Calculated properties

| Crystal | Space group | System | Theory | Result |
|---|---|---|---|---|
| GeSi3O8 | No. 12 | - | GW (G0W0@PBEsol) | calculated direct band gap 6.773 eV |
| CdZnSSe | No. 156 | at 2 GPa | DFT (LDA) | volume per atom 22.2 Å³/atom |
| Fe3PtNi2 | P4/mmm | on the lattice of Fe3PtPd2 | DFT-PBE | nearest-neighbor distance averaged over all atoms 2.655 Å; average Ni-site bond length (12 nearest neighbors) 2.668 Å |
| Ta2W | No. 69 | -0.75% uniaxial strain parallel to [100] | EAM (force field) | volume per atom 17.1 Å³/atom |